gas-phase reaction InMe2(NiPr2) → InMe2 + NiPr2 | a collision-limit estimate on CCSD(T)//PBE0-D3(BJ) (remark: not checked against measurements) | log10(k∞,max/s⁻¹) at 200 °C: -9.5 | log10(k∞,max/s⁻¹) at 300 °C: -4.4 | log10(k∞,max/s⁻¹) at 400 °C: -0.7
gas-phase reaction SnH3(OSiMe3) → SnH3 + OSiMe3 | a collision-limit estimate on ωB97M-V//PBE0-D3(BJ) (remark: not checked against measurements) | log10(k∞,max/s⁻¹) at 200 °C: -25.4 | log10(k∞,max/s⁻¹) at 300 °C: -17.8 | log10(k∞,max/s⁻¹) at 400 °C: -12.4
gas-phase reaction SiF3(OH) → SiF2(OH) + F | a collision-limit estimate on ωB97M-V//PBE0-D3(BJ) (remark: not checked against measurements) | log10(k∞,max/s⁻¹) at 200 °C: -57.5 | log10(k∞,max/s⁻¹) at 300 °C: -44.4 | log10(k∞,max/s⁻¹) at 400 °C: -35.1
gas-phase reaction SbFCl2 → SbCl2 + F | a collision-limit estimate on PBE0-D3(BJ) (remark: not checked against measurements) | log10(k∞,max/s⁻¹) at 200 °C: -31.5 | log10(k∞,max/s⁻¹) at 300 °C: -23.1 | log10(k∞,max/s⁻¹) at 400 °C: -17.2
the gas-phase reaction Si(SiMe3)Cl3 → SiCl3 + SiMe3 | a collision-limit estimate on PBE0-D3(BJ) (remark: not checked against measurements) | log10(k∞,max/s⁻¹) at 200 °C: -17.5 | log10(k∞,max/s⁻¹) at 300 °C: -11.0 | log10(k∞,max/s⁻¹) at 400 °C: -6.5
the gas-phase reaction In(CF3)Cl2 → InCl2 + CF3 | a collision-limit estimate on ωB97M-V//PBE0-D3(BJ) (remark: not checked against measurements) | log10(k∞,max/s⁻¹) at 200 °C: -7.8 | log10(k∞,max/s⁻¹) at 300 °C: -3.3 | log10(k∞,max/s⁻¹) at 400 °C: -0.1
gas-phase reaction Sr(dmp)2 → Sr(dmp) + dmp, dmp: 3-dimethylaminopropyl | a collision-limit estimate on r²SCAN-D4//PBE0-D3(BJ) (remark: not checked against measurements) | log10(k∞,max/s⁻¹) at 200 °C: -3.8 | log10(k∞,max/s⁻¹) at 300 °C: 0.5 | log10(k∞,max/s⁻¹) at 400 °C: 3.5
gas-phase reaction Si(NMe2)(OMe)3 → Si(OMe)3 + NMe2 | a collision-limit estimate on CCSD(T)//PBE0-D3(BJ) (remark: not checked against measurements) | log10(k∞,max/s⁻¹) at 200 °C: -27.9 | log10(k∞,max/s⁻¹) at 300 °C: -19.6 | log10(k∞,max/s⁻¹) at 400 °C: -13.7